DFT results

- aqueous [TaF₂(OH)₃(H₂O)] complex, distorted octahedral, S = 0: B3LYP-D4/C-PCM with no outer waters maximum harmonic vibrational wavenumber 3883 cm-1